Calculated properties

* TaWCo4 (P63mc), (10-10) surface, 8.1 Å film: DFT (PBEsol) work function φ 4.50 eV
* Ta4SnC2P, (11-20) film, about 8 Å thick (on the ordered crystal's own axes): HSE06 hybrid DFT calculated bandgap energy 0.00 eV
* MgCd3Hg2Te6 (P1), Sb substituting for Te (site 1 of 6), 1 in 12: HSE06 hybrid DFT (remark: doubtful: it includes the strain energy of another functional's geometry) ΔE_sub 2.12 eV
* BaInTaO5, (110) film, about 11 Å thick (on the ordered crystal's own axes): HISS calculated bandgap energy 4.98 eV
* TlZn₂AgS₄ (I4̄2m): PBE0 calculated bandgap energy 2.10 eV
* GaRhLa (P6̄2m), (101̄0) surface, 18.4 Å slab: PET-MAD-S 1.6 (machine-learned potential) surface energy γ 1.09 J/m²
* CoCrP2 (P21/m), (010) surface, 10.7 Å film: DFT (PBEsol) density of electronic states g(E) within roughly 0.2 eV on either side of the Fermi level 0.769 states/eV per atom, spin polarisation of the electronic states near the Fermi level 3.25 %, maximum spin magnetic moment on a single atom 1.331 Bohr magnetons
* Pt₄La₃Ge₂ (C2/m), neutral native Ge interstitial (Geᵢ), 27-atom supercell, elemental reference states: r2SCAN meta-GGA (remark: doubtful: it includes the strain energy of another functional's geometry) formation energy 0.39 eV
* ZrRh8Sb2 (Immm), (001) surface, 12.1 Å film: r²SCAN+SOC work function φ 4.81 eV
* MnAgBr₃ (C2/m): r²SCAN+rVV10 maximum spin magnetic moment on a single atom 4.626 Bohr magnetons
* Rh₄ScMg (F4̄3m): DFT (PBEsol) density of electronic states g(E) within roughly 0.4 eV on either side of the Fermi level 0.861 states/eV per atom
* InAg₅Sr (I4̄m2), (100) surface, 3.6 Å slab: vdW-DF-C09 work function φ 4.16 eV
* Ga₃In₃SSe₅, Zn substituting for Ga (Zn_Ga) (next to 1 In, 2 S and 1 Se) in a sheet, 1 out of 9: BEEF-vdW (remark: doubtful: it includes the strain energy of another functional's geometry) ΔE_sub 0.64 eV
* anti-ThCr2Si2-type BiLa₂O₂, B substituting for O (B_O), 1 out of 10: vdW-DF3-opt1 density of electronic states g(E) within roughly 0.4 eV on either side of the Fermi level 0.233 states/eV per atom
* A15 trimolybdenum silicide (Pm3̄n), Pd substituting for Si (Pd_Si), 1 out of 8: r2SCAN meta-GGA density of electronic states g(E) within roughly 0.4 eV on either side of the Fermi level 0.462 states/eV per atom
* Au₄Mg₄Ba₃ (Immm), neutral missing Ba atom (V_Ba) (14-fold site), 33-atom supercell, elemental reference states: r²SCAN+SOC (remark: doubtful: it includes the strain energy of another functional's geometry) formation energy 2.90 eV
* MgHgS2 (Pmc21): HSE06 hybrid DFT atomic volume 24.3 Å^3/atom
* strontium metavanadate (SrV₂O₆) (C2/m): r²SCAN+D3(BJ) calculated minimum direct energy gap 2.932 eV
* Co₃Nb₃GeSi₂ (P6̄): DFT (PBEsol) maximum spin magnetic moment on a single atom 0.255 Bohr magnetons
* hafnium disilicide (HfSi₂) (C2/c), Ni substituting for Hf (Ni_Hf), 1 out of 10: r2SCAN meta-GGA density of electronic states g(E) within roughly 0.4 eV on either side of the Fermi level 0.225 states/eV per atom
* InAl5P3Sb3 (P3m1), neutral Sb vacancy (site 1 of 3), 48-atom cell: r2SCAN meta-GGA average outward displacement of the defect's nearest neighbors -0.257 Å, maximum displacement of a host atom from its unrelaxed position 0.518 Å
* Ca₂AsH (Cmcm), Pb substituting for Ca (Pb_Ca) (12-fold site), 1 out of 16: SevenNet-0+D3(BJ) (machine-learned potential) ΔE_sub 2.24 eV
* Ni₂VGe, (010) film, thickness ≈ 8 Å, indices referred to the ordered cell, Pt substituted for the outermost Ni: DFT (PBEsol) density of electronic states g(E) within roughly 0.2 eV on either side of the Fermi level 0.745 states/eV per atom
* Ni₃Hf₄P₈ (P4̄m2), Se substituting for P (Se_P) (site 3 of 4), with 12.5% selenium: rev-vdW-DF2 density of electronic states g(E) within roughly 0.4 eV on either side of the Fermi level 0.400 states/eV per atom
* cubic rubidium hexafluorotitanate: WC calculated widest band gap in the vicinity of the Fermi level 5.244 eV, calculated energy of the lowest unoccupied state relative to the highest occupied state 5.244 eV
* Hf2TiS5Se (Cm), sheet, 1 layer: HISS calculated bandgap energy 1.69 eV
* MnK₂H₆ (Fm3̄m), (110) surface, 8.6 Å slab: DFT (PBEsol) electron affinity (EA) 3.69 eV
* Ga₂Y₄O (I4/mmm), neutral missing Ga atom (V_Ga), cell size N_atoms = 35: r2SCAN meta-GGA average outward displacement of the defect's nearest neighbors 0.064 Å, maximum displacement of a host atom from its unrelaxed position 0.572 Å
* CuCo₂Ru (I4̄m2), (100) surface, 3.5 Å slab: r2SCAN meta-GGA calculated bandgap energy 0.00 eV
* Hf₂SSe₃ (P2/m), P substituting for S (P_S), 1 out of 4: rVV10 ΔE_sub 2.37 eV
* NiPtFe₂ (I4/mmm), Zn substituting for Fe (Zn_Fe), 1 out of 16: DFT (PBEsol) (remark: doubtful) total spin moment m_s of the cell 47.52 Bohr magnetons
* dipotassium ditelluride (KTe) (P6₃/mmc): r2SCAN meta-GGA calculated bandgap energy 0.98 eV